HF/Si(100) at a coverage of 1.7 HF per nm² (starting from the clean p(2×2) buckled-dimer surface), recoil ejection of SiF from the surface, 8.453 eV of recoil energy imparted along the outward normal to the entire SiF moiety, attached via 3 Si–Si bonds with its Si lying 1.50 Å beneath the topmost atom, 1.18 nm² simulation cell, 0 K, single run | r²SCAN molecular dynamics | rise of the SiF (at 101.8 fs): 3.53 Å | rise of the SiF (at 127.3 fs): 4.01 Å | rise of the SiF (at 157.3 fs): 4.51 Å